Calculated properties

r2SCAN run on ThW₂ [Fd3̄m] finished: shear modulus = 52 GPa, Young's modulus = 142 GPa